According to r2SCAN, a sheet of NbReS4 has an electron affinity of 4.63 eV.